We ran r²SCAN on the (100) surface plane of ZrMnSi2 in Immm, #71 and found that its E_vac − EF is 4.10 eV.
When the (310) surface plane of ordered Mg0.8Cd0.2Te in I-4, #82 is calculated with r²SCAN, the surface energy is 0.44 J m-2.
When a dilute Sc dopant in Ti3SiN in Cmcm, #63 is calculated with r²SCAN, the scandium heat of solution is -0.39 eV, the heat of solution of scandium at its solubility limit is 0.54 eV and the Sc-induced volume change per dopant atom is 4.5 Å3.
We ran r2SCAN+rVV10 on the (0001) surface plane of Ba5Nb3O12F in P63/m, #176 (atoms: as cut) and found that its semilocal IP is 5.42 eV and its electron affinity at the semilocal level is 0.38 eV.
We ran r²SCAN on Mn13Si2 in P-1, #2 (remark: the magnetic order is undecided) and found that its largest site-resolved magnetic moment is 3.51 μ_B, its saturation magnetisation μ_0M_s is 0.00 T and its modulus of the electron spin polarization P(EF) is 0.00 %.
When MoCd8Zn7Si16P32 in I-4, #82 is calculated with r²SCAN, the magnetic moment per atom is 0.06 μB/atom.
When Ba4HfTi3O12 in I4mm is calculated with r²SCAN, the volume is 13.3 Å3/atom.
When the (310) surface plane of W2Al in P42/mnm, #136 is calculated with r²SCAN, the surface energy is 2.83 J m-2.
When Mg2ZnS3 in Cc is calculated with HSEsol, the calculated smallest direct gap is 4.03 eV, the ρ_calc is 2.73 g/cm3 and the decomposition energy (negative if stable) is 51 meV per atom.
When the (112) surface of LiLa2Ni4Ge3 in P-4m2 is calculated with the study of adsorption in HSE06 (starting from r2SCAN's structures), the HSE06 adsorption energy of CO is -1.707 eV.
When the (113) surface plane of TiPd5Si in P4/mmm, #123 is calculated with r²SCAN, the E_vac − EF is 4.87 eV.
When Mg2Co2I in P63/mmc is calculated with r²SCAN, the ρ_calc is 4.79 g/cm3, the decomposition energy (negative if stable) is 270 meV per atom, the cohesive energy per atom is 2.92 eV/atom and the Fermi-level density of states is 0.45 per eV per atom.